Within PBEsol, Sr2SnPbO6 [Cm] is found to have a static dielectric constant of 12.
Within r2SCAN+D3(BJ), RbNa4CuO2Se [P4/mmm] is found to have a static dielectric constant of 8.
Within PBEsol, monoclinic BiNa2SbSe4 [P2/m, #10] (remark: doubtful) is found to have a static dielectric constant of 51.
Within r2SCAN+D3(BJ)-ATM, orthorhombic ScLaO3 [Pnma, #62] (under uniaxial strain of +2.4% in the [010] direction, other dimensions fixed) is found to have a static dielectric constant of 32. In experiments on unstrained ScLaO3 (Pnma), the static permittivity is 30 (298 K).